First-principles data

Sr₂ZnBiP in P2₁/m, (10-1) facet, outermost layer Bi, subsurface Sr, from the bulk band edges by hybrid DFT (HSE06) → ionization energy 3.51 eV
LiGaO₂ in Pna2₁, (010) facet, outermost layer LiGaO₂, subsurface LiGaO₂, from the bulk band edges by DFT (r2SCAN) → ionization energy 7.19 eV
Ba2MgAs2 in Cmc21, (010) surface, ending in Ba over As, from the bulk band edges by hybrid DFT (HSE06) → ionization energy 3.13 eV
BaZr2F10 in C2/c, (11-2) surface, ending in F (out of 3 F) over 2 F, 2 F (out of 3 F) and F, from the bulk band edges by hybrid DFT (HSE06) → ionization energy 11.45 eV
CsAgO in I4/mmm, (101) surface, ending in half a plane of Cs over O, from the bulk band edges by r²SCAN+rVV10 → ionization energy 2.76 eV
LiSr₄Si₄N₈F in P4nc, (110) facet, outermost layer half a plane of N, subsurface Si, from the bulk band edges by DFT (r2SCAN) → ionization energy 4.14 eV
C14H28Cu2O20 in P-1, (010) surface, ending in HO (out of H2O) over H (out of H2O) and H, from the bulk band edges by r²SCAN+rVV10 → ionization energy 5.68 eV
niocalite (Ca₇NbSi₄O₁₇F), (010) facet, outermost layer half a plane of O, subsurface O, 2 O (out of 3 O), half a plane of O and Si, from the bulk band edges by DFT (r2SCAN) → ionization energy 8.19 eV
CaFeF5 in P21/c, (001) surface, ending in half a plane of F over F, Fe, F, F, F, 2 Ca, F, F, F, Fe, F, 2 F and F, from the bulk band edges by r²SCAN+U → ionization energy 8.55 eV
TiBO3 in C2/c, (111) surface, ending in O over TiBO, from the bulk band edges by hybrid DFT (HSE06) → ionization energy 5.47 eV
SrB2O4 in Pbcn, (001) surface, ending in O over B, from the bulk band edges by DFT (r2SCAN) → ionization energy 6.38 eV
Ga(SO₄)F in C2/c, (10-1) facet, outermost layer O, subsurface GaSO₂F, from the bulk band edges by DFT (r2SCAN) → ionization energy 9.06 eV
Tl₅Se₂I in I4/mcm, (001) facet, outermost layer half a plane of I, subsurface 2 Tl, from the bulk band edges by r²SCAN+rVV10 → ionization energy 4.59 eV
Dy₃GaS₆ in Cmc2₁, (110) facet, outermost layer S, subsurface Dy, S and S, from the bulk band edges by hybrid DFT (HSE06) (remark: 4f levels left out) → ionization energy 6.42 eV
CsFeBP₃O₁₁ in Pnma, (001) facet, outermost layer 2 O, subsurface O, from the bulk band edges by r²SCAN+U → ionization energy 8.16 eV
Cs₄MnAs₂S₈ in P-1, (010) facet, outermost layer Cs, subsurface 2 S, from the bulk band edges by hybrid DFT (HSE06) → ionization energy 4.64 eV